Simulation summary

At the r2SCAN+rVV10//rev-vdW-DF2 level, the reaction Ru(MeCp)2* + O* → Ru(MeCp)* + cyclo[C(CH3)(O)CHCHCHCH]* on Ru(0001) (remark: this method puts whole depositions too far uphill) shows a ΔE_r (each adsorbed species calculated separately) of -0.84 eV.
At the rev-vdW-DF2 level, the reaction SiHCl3* → SiCl3* + H* on Mo(110) (remark: not checked against measurements) shows a ΔE_r (each adsorbed species calculated separately) of -2.13 eV.
At the optB88-vdW//r2SCAN+rVV10 level, the reaction O-H* + HfCpCl3 → O-Hf(C5H5)Cl2* + HCl (HfCpCl3 = trichloro(cyclopentadienyl)hafnium) at a full inhibitor layer of acetic acid (bound by AcOH + OH* → C2H3O2* + H2O; 3.4 per nm²) on amorphous SiO2 surface with an OH density of 4.1 nm⁻² (1.45 nm² cell) (remark: not checked against measurements; one patch of a glass that a learned potential made; the separated products may be too high; the slab has a lower form) shows a ΔE_r for non-interacting reactants going to non-interacting products of 0.16 eV.